DFT results

According to PET-OMat-S (machine-learned potential), Al₂AgV [P4/mmm] has a Voigt–Reuss–Hill shear modulus of 40.44 GPa, a Hill-averaged Young's modulus of 108.9 GPa, a stiffness matrix element C11 of 255.7 GPa, a stiffness matrix element C12 of 55.39 GPa, a stiffness matrix element C13 of 67.02 GPa and a stiffness matrix element C33 of 184.1 GPa. According to r²SCAN, LuLaO₃ [R3̄] has a Voigt–Reuss–Hill shear modulus of 50.21 GPa, a Hill-averaged Young's modulus of 133.6 GPa, a stiffness matrix element C11 of 238.5 GPa, a stiffness matrix element C12 of 128.8 GPa, a stiffness matrix element C13 of 88.75 GPa and a stiffness matrix element C33 of 147.2 GPa. At the EAM (force field) level, Co2Ni3Cu2 [I4mm] shows a Voigt–Reuss–Hill shear modulus of 69.74 GPa, a Hill-averaged Young's modulus of 181.4 GPa, a stiffness matrix element C11 of 276.5 GPa, a stiffness matrix element C12 of 61.85 GPa, a stiffness matrix element C13 of 124.7 GPa and a stiffness matrix element C33 of 192.8 GPa. At the EAM (force field) level, CuCoTi₂ [Fm3̄m] shows a Voigt–Reuss–Hill shear modulus of 33.17 GPa, a Hill-averaged Young's modulus of 91.25 GPa, a stiffness matrix element C11 of 129.5 GPa, a stiffness matrix element C12 of 118.6 GPa, a stiffness matrix element C44 of 86.24 GPa and a Hill-averaged Poisson ratio of 0.376.